First-principles data

Crystal; Symmetry; Functional; Volume [A^3/atom]
tetragonal SrSe2; I4/mcm; r²SCAN+rVV10; 27.3